| crystal | symmetry | case | functional | remark | result |
|---|---|---|---|---|---|
| gas-phase dissociative ionization e⁻ + BH(NMe2)2 → BH(NMe2)⁺ + NMe2 + 2 e⁻ | - | - | r2SCAN-D4//ωB97X-D3(BJ) | not checked against measurements | thermochemical threshold Eth(0 K) 10.98 eV |
| gas-phase reaction MoBr5 → MoBr4 + Br | - | - | a collision-limit estimate on CCSD(T)//PBE0-D3(BJ) | not checked against measurements | common logarithm of an upper bound on the high-pressure-limit rate constant in s⁻¹ at 200 °C 2.5; common logarithm of an upper bound on the high-pressure-limit rate constant in s⁻¹ at 300 °C 4.8; common logarithm of an upper bound on the high-pressure-limit rate constant in s⁻¹ at 400 °C 6.4 |
| Si-N bond breaking in silicon nitride (modeled by the cluster Si(NH2)3-NH2) by an aqueous HF/HOAc etchant | - | 3 further explicit waters, etchant at 1 mol/L, its parts already together, an alternative to the lowest path found, associative path | r2SCAN-D4/SMD//B3LYP-D4 | this method missed its lab check; ωB97M-V's Si-N barriers are far below those from measured etch rates | ΔG‡ at 25 °C (maximum rise in G from the reactants or any prior minimum) 38.9 kJ mol⁻¹ |
| gas-phase reaction Si(CH3)3(N(CH3)2) → Si(CH3)3(N(CH2)(CH3)) + H | - | - | PBE0-D3(BJ) | not checked against measurements | reaction enthalpy at 298 K 363.3 kJ mol⁻¹; reaction entropy change, ΔSr, at 298 K and 1 bar 128 J/(mol K) |
| Bi2Ni | C2/m, #12 | r2SCAN structure, axes b < c < a | LAK + Boltzmann transport with a constant mean free path | the same calculation in r2SCAN missed its lab check; the mean Hall coefficient's sign depends on the scattering that is assumed | direction-averaged initial slope dρ_H/dB of the ordinary Hall resistivity at 295 K (negative if electron-like) -1.36 ×10⁻¹⁰ m³/C |
| electron ionization of gaseous Rh(SiH3)(CO)4 with neutral loss of Rh(CO)4 to leave SiH3⁺ and 2 free electrons | - | - | r2SCAN-D4//ωB97X-D3(BJ) | not checked against measurements | thermochemical threshold Eth(0 K) 10.88 eV |
| gaseous AsH2Cl | - | name: chloroarsine | binary-encounter-Bethe (BEB) theory on Hartree-Fock orbitals with an ωB97M-V threshold | not checked against measurements | total electron impact ionisation cross-section at 12 eV 0.290 Å²; total electron impact ionisation cross-section at 15 eV 1.30 Å²; total electron impact ionisation cross-section at 20 eV 3.37 Å²; total electron impact ionisation cross-section at 30 eV 5.88 Å²; total electron impact ionisation cross-section at 50 eV 7.64 Å²; total electron impact ionisation cross-section at 70 eV 7.79 Å² |
| bcc W | - | Mg-vacancy complex, in the lowest form on its migration path | PBEsol | this method missed its lab check | lowest eigenvalue of the elastic dipole tensor (positive for lattice expansion) -13.4 eV; second-largest principal component of the elastic dipole tensor (positive if the defect expands the lattice) -7.1 eV; elastic dipole tensor, max. principal value (> 0 for expansion) -7.1 eV |
| V_O defect in the interface region of a-Al2O3 on a-In3GaZn2O8 | - | 4.2 Å into the amorphous Al2O3 from interface 2, at a site bonded to 3 Al | HISS | one site in one model; one charge is only metastable; not converged with the cell's size; an unsure charge correction; a lower structure may be missing; the same calculation in HSE06 missed its lab check | +2/+1 trap level above the valence band edge of amorphous In3GaZn2O8 5.20 eV; +2/0 trap level above the valence band edge of amorphous In3GaZn2O8 4.55 eV |
| clean TiN(100) | - | reaction HfCpCl3 → Hf(C5H5)Cl2* + Cl* (HfCpCl3 = trichloro(cyclopentadienyl)hafnium), 1.16 nm² cell | rev-vdW-DF2//r2SCAN+rVV10 | not checked against measurements | reaction energy from the separated reactants to the adsorbed products -2.08 eV |
| CCHCHCH(C)O* dissociation into CCHCHCHO* and C* on Ru(10-11) | - | - | harmonic transition-state theory on rev-vdW-DF2 | this method missed its lab check on barriers | log10(k1/s⁻¹), forward step, T = 200 °C 6.4; log10(k1/s⁻¹), forward step, T = 300 °C 7.6; log10(k1/s⁻¹), forward step, T = 400 °C 8.4; log10 of the site-normalized backward rate constant in s⁻¹ at unit coverages, 300 °C -3.4 |
| the gas-phase reaction SiH3(NiPr2) + H2O → SiH2(NiPr2)(OH) + H2 | - | - | ωB97M-V//PBE0-D3(BJ) | not checked against measurements; the barrier from the reactants' complex may be much higher | ΔH^‡ at 298 K for one step, referenced to isolated reactants 131.6 kJ mol⁻¹; ΔG^‡ at 298 K, 1 bar for one step, referenced to isolated reactants 180 kJ mol⁻¹; ΔG^‡ at 500 K, 1 bar for one step, referenced to isolated reactants 214 kJ mol⁻¹; ΔG^‡ at 700 K, 1 bar for one step, referenced to isolated reactants 248 kJ mol⁻¹ |